DFT results

Q: What does RPBE-D3//r²SCAN+rVV10 give for NO-adsorbed hydroxylated m-HfO2 (001) surface, 7.6 bridging OH groups/nm² (non-dissociative adsorption, θ = 0.95 nm⁻²) (remark: not checked against measurements)?
A: The binding energy to the surface (negative if bound) is -0.31 eV.

Q: What does RPBE-D3//r²SCAN+rVV10 give for BCl3 adsorbed on hydroxylated monoclinic ZrO2(001), with 7.5 bridging OH per nm² (coverage 0.93 per nm², intact) (remark: not checked against measurements)?
A: The binding energy to the surface (negative if bound) is -1.47 eV.

Task: estimate the optB88-vdW//rev-vdW-DF2 result for TiBr4* on Si-terminated C54-TiSi2(111) with 3.7 preadsorbed N(CH3)2* per nm² (slab area 1.36 × 10⁻¹⁴ cm² per cell) (remark: the same calculation in rev-vdW-DF2 missed its lab check on clean surfaces; an adsorbed state may be short-lived).
Answer: ΔE_ads (negative for stable adsorption) -0.91 eV

Task: estimate the optB88-vdW//rev-vdW-DF2 result for MoF4 adsorbed on Si-terminated Mo3Si(110) precovered with 17.7 Si per nm² (1.35 nm² cell) (remark: the same calculation in rev-vdW-DF2 missed its lab check on clean surfaces; the surface itself rearranges; the search may have missed a lower arrangement of the layer).
Answer: ΔE_ads (negative for stable adsorption) -2.08 eV

Q: What does r²SCAN+rVV10//rev-vdW-DF2 give for cyclo[CH2CH2CH2CH2CH2CH2CH2CH2] adsorbed on Al/Cu-terminated η2-CuAl(001) (axes b < c < a) (remark: the same calculation in rev-vdW-DF2 missed its lab check)?
A: The ΔE_ads (negative for stable adsorption) is -0.61 eV and the formation energy ΔEf with respect to gaseous CH4 and H2 is 5.58 eV.

Q: What does rev-vdW-DF2 give for SiH3N(CH3)2* on Si-terminated tetragonal WSi2(112) with W* preadsorbed at 18.5 nm⁻² (slab area 1.24 × 10⁻¹⁴ cm² per cell) (remark: this method missed its lab check on clean surfaces; a pose with a barely broken bond is lower; an adsorbed state may be short-lived; it may split as it lands; the layer is metastable)?
A: The ΔE_ads (negative for stable adsorption) is -3.92 eV.

Q: What does r²SCAN+rVV10//rev-vdW-DF2 give for Al(C2H5)3 adsorbed on Al/Co-terminated CoAl(110) precovered with 4.4 Cl per nm² (0.91 nm² cell) (remark: the same calculation in rev-vdW-DF2 missed its lab check on clean surfaces; the layer rearranges into a higher form than its reference, and a lower one may exist; an adsorbed state may be short-lived; it may split as it lands; the slab's lower magnetic state isn't used)?
A: The ΔE_ads (negative for stable adsorption) is -0.97 eV and the adsorption energy difference from the bare surface (positive if weaker) is 0.92 eV.

Task: estimate the RPBE//rev-vdW-DF2 result for CH3NH2(ads) on Pt(111) (remark: the same calculation in rev-vdW-DF2 missed its lab check).
Answer: ΔE_ads (negative for stable adsorption) -0.65 eV and formation energy referenced to gas-phase CH4, NH3 and H2 0.51 eV